Calculated properties

We ran r2SCAN on Ba2Cu(OH)6 in No. 14 and found that its formation energy per atom is -1.63 eV/atom.
We ran r2SCAN on YSc2Al6 in No. 191 and found that its formation energy per atom is -0.49 eV/atom.